Q: What does r²SCAN+rVV10 give for the reaction In-O + CH3OH → In-OCH3 + H-O of one molecule with one In-O bond in a-In₂O₃ (at one 2.23 Å bond picked for a low transition state, with the attacked In bonded to 5 O, and the leaving O to 4 In at angles of 95°, 109° and 111° to the bond, before the molecule comes) (remark: a learned potential made the glass)?
A: The Bader charge of the attacked In is 1.90 e and the Bader charge of the leaving O is -1.26 e.